We ran MACE-MPA-0 (machine-learned potential) on AsO8SbTa2 (Pnn2, no. 34) (remark: doubtful: the cell and its end members may not have kept one structure) and found that its mixing enthalpy with respect to Pnna AsTaO4 and Pnna SbTaO4 is 0.487 meV per atom.